α-cristobalite SiO$_{2}$(101) surface with 4.9 single silanol groups per nm², Ga atom (in C4H10Ga; bonded to 2 C, and to 2 O of the surface) of the adsorbed product of the step O-H* + GaEt3 → O-GaEt2* + C2H6, coverage 0.61 per nm² / r²SCAN ΔSCF on r²SCAN+rVV10 geometries (remark: not checked against measurements; the product may have lower forms) / core-level Ga 2p3/2 binding-energy shift (relative to Ga bonded to 3 C in gaseous GaEt3) -0.03 eV / initial-state part of the Ga 2p3/2 shift (relative to Ga bonded to 3 C in gaseous GaEt3) 0.38 eV / final-state (screening) part of the Ga 2p3/2 shift (relative to Ga bonded to 3 C in gaseous GaEt3) -0.41 eV